{"formula": "one H2O molecule on free-standing pristine monolayer InSe", "xc": "rev-vdW-DF2 on r2SCAN+rVV10 geometries", "remark": "r2SCAN+rVV10 missed its lab check on the few such cases measured; bonds of the sheet break open; an electronic state is unsure; partly strain, at r2SCAN+rVV10's lattice constant", "barrier from its well within the opening to the highest point of its way through [eV]": 0.73}